{"formula": "cubic ZrTiMoIr", "sg": "F-43m", "xc": "r2SCAN+SOC", "electronic density of states near the Fermi level (within about 0.4 eV) [states/eV per atom]": 0.717}
{"formula": "tetragonal Rh3Pt5", "sg": "I4/mmm", "xc": "GGA-PBEsol", "electronic density of states near the Fermi level (within about 0.4 eV) [states/eV per atom]": 1.569}